Computed values

[DFT (r2SCAN)] 4H-SiC (P63mc), F on C's site next to P on C's site, 4H polytype, charge +1, C1 symmetry, atom: the defect's F, with 1 Si as neighbours: largest eigenvalue of the on-site force-constant matrix (all other atoms held fixed) = 25.7 eV/Å², on-site IFC (intermediate axis, other atoms fixed) = 3.79 eV/Å², minimum principal value of the onsite force-constant tensor Φii (all other atoms clamped) = 3.11 eV/Å²
[DFT (r2SCAN)] c-elemental silicon, F–vacancy complex (F_i–V_Si), charge +1, Cs symmetry, atom: the defect's F, with 1 Si as neighbours (remark: the structure may be metastable in r2SCAN): largest eigenvalue of the on-site force-constant matrix (all other atoms held fixed) = 21.1 eV/Å², on-site IFC (intermediate axis, other atoms fixed) = 1.54 eV/Å², minimum principal value of the onsite force-constant tensor Φii (all other atoms clamped) = 1.45 eV/Å²
[DFT (r2SCAN)] m-hafnium dioxide, Cu–Si complex (Cu_i–Si_Hf), charge +1, C1 symmetry, atom: the defect's Si, with 5 O and 1 Cu as neighbours (remark: the structure may be metastable in r2SCAN): largest eigenvalue of the on-site force-constant matrix (all other atoms held fixed) = 35.6 eV/Å², on-site IFC (intermediate axis, other atoms fixed) = 26.3 eV/Å², minimum principal value of the onsite force-constant tensor Φii (all other atoms clamped) = 14.3 eV/Å²
[DFT (r2SCAN)] beta-trisilicon tetranitride, Si–Mg complex (Si_N–Mg_Si), charge 0, Cs symmetry, atom: the defect's Si, with 3 N as neighbours: largest eigenvalue of the on-site force-constant matrix (all other atoms held fixed) = 18.7 eV/Å², on-site IFC (intermediate axis, other atoms fixed) = 15.3 eV/Å², minimum principal value of the onsite force-constant tensor Φii (all other atoms clamped) = 7.59 eV/Å²